Simulation summary

Q: What does TASK give for missing O atom with H added, near the boundary of amorphous SiO2 on amorphous InGaZnO4 (z = 5.6 Å into amorphous SiO2, with z = 0 at interface 1) (remark: one site in one model; one charge is only metastable; the passivant doesn't stay bonded at the defect; an unsure charge correction; its depth differs with its charge; the same calculation in HSE06 missed its lab check)?
A: The (+3/+2) charge transition level above the VBM of amorphous InGaZnO4 is 2.54 eV.

Task: estimate the rev-vdW-DF2 result for Co(tmeda)Cl2 adsorbed on Al/Co-terminated CoAl(110) (tmeda: tetramethylethylenediamine) (remark: this method missed its lab check; some starts fell apart, so it may be short-lived).
Answer: adsorption energy ΔE_ads (exothermic negative) -2.05 eV and formation energy relative to Co(s), CH4(g), NH3(g), HCl(g) and H2(g) 3.10 eV